Computed values

a Co2Rh(001) slab [Immm, No. 71] (film thickness 7.7 Å) was studied in DFT-PBEsol, where its largest spin moment on one atom equals 1.910 μB.
Within WC, SbFeO3 [R3c, No. 161] is found to have a largest spin moment on one atom of 3.572 μB.
An Ag substitutional on Cd (Ag_Cd) (site 2 of 2) in Cd2SeSO8 [Pm, No. 6] (1 in every 4 substituted) was studied in DFT (r2SCAN), where its largest spin moment on one atom equals 0.483 μB.
Within rev-vdW-DF2, a sheet of CrCl3 [P3212] (2 layers) is found to have a largest spin moment on one atom of 2.843 μB.
A neutral Rb vacancy in Rb3AuO2 [R-3c] (24-atom cell) was studied in DFT-PBE, where its largest spin moment on one atom equals 0.082 μB.
Within DFT-PBE, a neutral Ge vacancy (V_Ge) in ordered Ge1.5Si1.5N4 [R3, No. 146] (28 atoms/cell) (remark: doubtful) is found to have a largest spin moment on one atom of 0.508 μB.
YCo3NiB [P6/mmm] was studied in DFT-PBEsol (remark: doubtful), where its largest spin moment on one atom equals 0.001 μB and its spin polarisation near the Fermi level equals -28.88 %.
Within DFT-PBE, SnBi2CoO6 [R3, No. 146] is found to have a largest spin moment on one atom of 2.678 μB.